gas-phase oxidative addition Rh(EtCp)(CO) + CH3CH2I → Rh(C2H5)(EtCp)I(CO); transition-state theory with Eckart tunneling on ωB97M-V//ωB97X-D3(BJ) (remark: this method missed its lab check on rates; overstated, as the saddle lies below the reactants; may be far slower at low pressure; backside and radical paths weren't searched); log10 of the reaction efficiency k/k_coll at 100 °C in the high-pressure limit: -4.9; log10 of the reaction efficiency k/k_coll at 200 °C in the high-pressure limit: -5.2; log10 of the reaction efficiency k/k_coll at 300 °C in the high-pressure limit: -5.4; log10 of the reaction efficiency k/k_coll at 400 °C in the high-pressure limit: -5.6
gas-phase abstraction Ti(N(CH3)2)2Cl2 + OH → Ti(CH3NCH2)(N(CH3)2)Cl2 + H2O; transition-state theory with Eckart tunneling on ωB97M-V//ωB97X-D3(BJ) (remark: not checked against measurements; in ωB97M-V at 300 °C it's limited by collisions, so only an upper bound; overstated, as the saddle lies below the reactants); log10 of the reaction efficiency k/k_coll at 100 °C in the high-pressure limit: 0.0; log10 of the reaction efficiency k/k_coll at 200 °C in the high-pressure limit: 0.0; log10 of the reaction efficiency k/k_coll at 300 °C in the high-pressure limit: 0.0; log10 of the reaction efficiency k/k_coll at 400 °C in the high-pressure limit: 0.0
protonolysis reaction Ga(C₂H₅)₃(g) + CH₃SH(g) → Ga(C₂H₅)₂(CH₃S)(g) + C₂H₆(g); transition-state theory with Eckart tunneling on ωB97M-V//ωB97X-D3(BJ) (remark: this method missed its lab check on rates); log10 of the reaction efficiency k/k_coll at 100 °C in the high-pressure limit: -11.1; log10 of the reaction efficiency k/k_coll at 200 °C in the high-pressure limit: -10.0; log10 of the reaction efficiency k/k_coll at 300 °C in the high-pressure limit: -9.2; log10 of the reaction efficiency k/k_coll at 400 °C in the high-pressure limit: -8.7
protonolysis reaction WOF₄(g) + CH₃SH(g) → WO(CH₃S)F₃(g) + HF(g); transition-state theory with Eckart tunneling on ωB97M-V//ωB97X-D3(BJ) (remark: this method missed its lab check on rates); log10 of the reaction efficiency k/k_coll at 100 °C in the high-pressure limit: -11.0; log10 of the reaction efficiency k/k_coll at 200 °C in the high-pressure limit: -9.7; log10 of the reaction efficiency k/k_coll at 300 °C in the high-pressure limit: -8.8; log10 of the reaction efficiency k/k_coll at 400 °C in the high-pressure limit: -8.2